Hf3W3Zr2C4 (P3m1), +2.4% biaxial strain in the (0001) plane
functional: DFT-PBEsol
density of states within about 0.4 eV of the Fermi level: 0.686 states/eV per atom
energy relative to the unstrained cell: 17.66 meV/atom
mean in-plane stress, positive in tension: 8.060 GPa

alpha-zirconium monosilicide (Pnma)
functional: PBEsol+SOC
density of states within about 0.4 eV of the Fermi level: 0.309 states/eV per atom